DFT results

Compound  Case  Functional  Closest S···W contact, S of the molecule to W of the surface [Å]  sum of the Bader net atomic charges over the adsorbed molecule [e]
clean (110) surface of tungsten  ethanethiol adsorbed, 1.13 nm² periodic slab model  r²SCAN+rVV10  2.42  -0.20